Q: What does r²SCAN give for orthorhombic Ag2Au3Ge in Cmmm?
A: The absorptive part of the interband relative permittivity at 3 eV is 8.1 and the absorptive part of the interband relative permittivity at 5 eV is 5.0.

Q: What does r²SCAN give for hexagonal Zr3NiCuAuAl3 in P-6?
A: The absorptive part of the interband relative permittivity at 3 eV is 13 and the absorptive part of the interband relative permittivity at 5 eV is 8.7.